At the transition-state theory on optB88-vdW//r2SCAN+rVV10 level, TiBr4 adsorbed on a full inhibitor layer of aniline (bound by aniline → C6H6N* + ½ H2; 4.5 per nm²) on pristine (100) surface of TiN (1.78 nm² of surface per supercell) (remark: not checked against measurements; with estimated vibrations) shows a log10 of the rate coefficient for molecular desorption in s⁻¹ at 250 °C of 12.7.
According to transition-state theory on optB88-vdW//r2SCAN+rVV10, the reaction O-[C3H9Si]* + HfCl4 → O-HfCl3* + [C3H9Si]Cl at a full inhibitor layer of (dimethylamino)trimethylsilane (bound by SiMe3(NMe2) + H* → SiC3H9* + C2H7N; 2.5 per nm²), less one molecule per cell, on α-cristobalite SiO2(101) with 4.9 single silanols per nm² (1.63 nm² cell, gas at 10 Pa) (remark: not checked against measurements; with estimated vibrations) has a lg(r_net / s⁻¹) per site, competing pathways excluded, T = 150 °C of -12.6, a lg(r_net / s⁻¹) per site, competing pathways excluded, T = 250 °C of -10.0 and a lg(r_net / s⁻¹) per site, competing pathways excluded, T = 350 °C of -8.5.
At the rev-vdW-DF2//r2SCAN+rVV10 level, a full inhibitor layer of benzoic acid (bound by PhCOOH + OH* → C7H5O2* + H2O) on amorphous HfO2 with 6.7 OH per nm² (1.19 nm² cell, 5.0 molecules per nm²) (remark: r2SCAN+rVV10 missed its lab check on layers' densities and losses; one patch of a glass that a learned potential made) shows a mean energy of reaction per molecule of -0.53 eV.
At the transition-state theory on rev-vdW-DF2//r2SCAN+rVV10 level, the reaction [C4H9S]* + MoO2Br2 → Br* + [C4H9S]MoO2Br at a full inhibitor layer of butanethiol (bound by BuSH → C4H9S* + ½ H2; 6.1 per nm²) on clean W(110) (10 Pa gas pressure, 1.48 nm² cell) (remark: not checked against measurements; from a constrained structure, not a true saddle; the adsorbed precursor is ionized, so this holds only at about one per cell; the separated products may be too high; the top may be a constrained point on the way into the layer; with estimated vibrations) shows a lg(r_net / s⁻¹) per site, competing pathways excluded, T = 250 °C of -27.5, a lg(r_net / s⁻¹) per site, competing pathways excluded, T = 400 °C of -21.6 and a lg(r_net / s⁻¹) per site, competing pathways excluded, T = 550 °C of -17.8.
According to transition-state theory on rev-vdW-DF2//r2SCAN+rVV10, the reaction Hf(MeCp)2Me2 → Hf(MeCp)Me2* + MeCp* (Hf(MeCp)2Me2 = dimethylbis(methylcyclopentadienyl)hafnium) on clean Mo(110) (10 Pa gas pressure, 1.12 nm² cell) (remark: this method missed its lab check on sticking probabilities; a higher saddle may lie on the way; crowded by its periodic images; the adsorbed molecule has a nearly broken bond; the saddle covers only part of the step; the saddle may be that of another motion; with estimated vibrations) has a log10(k/s⁻¹) from the adsorbed state at 250 °C of 12.1.
At the transition-state theory on r2SCAN+rVV10 level, the reaction C7H18NSi* → CH2* + C6H16NSi* at a full inhibitor layer of (diethylamino)trimethylsilane (bound by SiMe3(NEt2) → SiC7H18N* + ½ H2; 1.9 per nm²) on clean Ru(0001) (1.57 nm² of surface per supercell) (remark: this method missed its lab check on layers' densities and losses; the products may lie far above their lowest places; with estimated vibrations) shows a log10(k_rev/s⁻¹) at 250 °C of 8.4.
According to optB88-vdW//r2SCAN+rVV10, the reaction Ru(acac)3 → Ru(acac)2* + acac* (Ru(acac)3 = tris(acetylacetonato)ruthenium) on clean Co(0001) (1.47 nm² of surface per supercell) (remark: r2SCAN+rVV10 missed its lab check on barriers; from a constrained structure, not a true saddle) has a transition-state energy relative to the separated reactants of -1.90 eV.
At the HSE06-D3(BJ)//r2SCAN+rVV10 level, the reaction O-[C4H12NSi]* + Ru(EtCp)2 → O-Ru(EtCp)* + [C4H12NSi]EtCp (Ru(EtCp)2 = bis(ethylcyclopentadienyl)ruthenium) at a full inhibitor layer of bis(dimethylamino)dimethylsilane (bound by SiMe2(NMe2)2 + H* → SiC4H12N* + C2H7N; 2.0 per nm²), less one molecule per cell, on a-MoO3 with 4.1 OH/nm² (Mo native oxide model) (1.46 nm² of surface per supercell) (remark: not checked against measurements; from a constrained structure, not a true saddle; its electronic state is in doubt; one patch of a glass that a learned potential made) shows a transition-state energy relative to the separated reactants of 2.86 eV.
At the r2SCAN+rVV10 level, the reaction HfCl4 → HfCl3* + Cl* at a full inhibitor layer of aniline (bound by aniline → C6H6N* + H*; 3.6 per nm²) on pristine Si–Co–Si trilayer-terminated CoSi2(111) (1.10 nm² of surface per supercell) (remark: not checked against measurements; the top may be a constrained point on the way into the layer) shows a transition-state energy relative to the separated reactants of 0.49 eV and a change in transition-state energy on inhibition, inhibited minus uninhibited, most favourable site on each surface of 1.58 eV.
According to transition-state theory on optB88-vdW//r2SCAN+rVV10, the reaction [C5H7O2]* + Ru(tmm)(CO)3 → [C5H7O2]Ru(tmm)(CO)2* + CO (Ru(tmm)(CO)3 = tricarbonyl(trimethylenemethane)ruthenium) at a full inhibitor layer of acetylacetone (enol) (bound by Hacac + OH* → C5H7O2* + H2O; 2.5 per nm²), less one molecule per cell, on amorphous RuO2 film on Ru(0001) bearing 3.8 OH/nm² (model of the native oxide on Ru) (10 Pa gas pressure, 1.57 nm² cell) (remark: not checked against measurements; a structure isn't fully relaxed; an upper limit; from a constrained structure, not a true saddle; its electronic state is in doubt; one patch of a glass that a learned potential made; the true top may be higher; with estimated vibrations) has a log10(k/s⁻¹) from the adsorbed state at 250 °C of -12.8.
At the transition-state theory on r2SCAN+rVV10 level, the reaction Si-H* + Ru(EtCp)2 → Si-Ru(EtCp)* + EtCpH (Ru(EtCp)2 = bis(ethylcyclopentadienyl)ruthenium) on H-covered Si0.5Ge0.5(100)-(2×1) in which both atoms of every dimer carry one H each (10 Pa gas pressure, 1.22 nm² cell) (remark: this method missed its lab check on sticking probabilities; a lower path may exist; one random arrangement of the alloy; with estimated vibrations) shows a lg(r_net / s⁻¹) per site, competing pathways excluded, T = 150 °C of -21.6, a lg(r_net / s⁻¹) per site, competing pathways excluded, T = 250 °C of -16.6, a lg(r_net / s⁻¹) per site, competing pathways excluded, T = 350 °C of -13.1 and a lg(r_net / s⁻¹) per site, competing pathways excluded, T = 450 °C of -10.7.
According to optB88-vdW//r2SCAN+rVV10, the reaction HfCpCl3 → Hf(C5H5)Cl2* + Cl* (HfCpCl3 = trichloro(cyclopentadienyl)hafnium) at a full inhibitor layer of acetic acid (bound by AcOH → C2H3O2* + ½ H2; 6.7 per nm²) on clean Cu(111) (1.48 nm² of surface per supercell) (remark: not checked against measurements; the inhibitors move aside, over an unknown barrier) has a ΔE_rxn (separated reactants → adsorbed products) of -0.93 eV.
At the r2SCAN+rVV10 level, the reaction O-H* + MoO2(acac)2 → O-MoO(OH)(acac)2* (MoO2(acac)2 = bis(acetylacetonato)dioxomolybdenum) on m-ZrO2(-111) hydroxylated with 4.5 bridging OH nm⁻² (1.33 nm² of surface per supercell) (remark: crowded by its periodic images) shows a net Bader charge of the reacting H atom at the TS of 0.60 e and a net Bader charge of the reacting Mo atom at the TS of 2.81 e.
At the transition-state theory on HSE06-D3(BJ)//r2SCAN+rVV10 level, WOCl4 adsorbed on a full inhibitor layer of aniline (bound by aniline + OH* → C6H6N* + H2O; 4.5 per nm²) on amorphous Al2O3 with 7.2 OH per nm² (1.11 nm² cell, gas at 10 Pa) (remark: not checked against measurements; its electronic state is in doubt; one patch of a glass that a learned potential made; the slab has a lower form; with estimated vibrations) shows a common logarithm of the fraction of sites occupied by the intact molecule at equilibrium at 400 °C, disregarding reactions of -9.7.